Calculated properties

clean Co(0001) vs. amorphous HfO₂ with 6.7 OH/nm², initial uptake of MoO2Cl2 after the inhibitor 3-hexyne (100 Pa; a layer with a one-molecule gap in each cell wherever it stays), precursor partial pressure 10 Pa by transition-state theory on rev-vdW-DF2//r²SCAN+rVV10 (no better than guessing on published processes) (remark: this method missed its lab check on sticking probabilities; first steps on ideal surfaces, not a film's selectivity; one patch of a glass that a learned potential made; this approach missed its lab check on selectivity; uptake on Co(0001) may be too high) -> log10 of the uptake rate ratio of Co(0001) to HfO₂ at 250 °C 0.0, log10 of the uptake rate ratio of Co(0001) to HfO₂ at 400 °C -0.5